antipolar orthorhombic (Pbca) HfO2 with Cd on 9.38% of the cation sites and compensating vacancies on 4.69% of the O sites (stress-free, one quasi-random Hf29Cd3O61 cell) was studied in PBEsol (remark: not checked against measurements), where its E − E_Pca2_1 equals -9.9 meV per formula unit.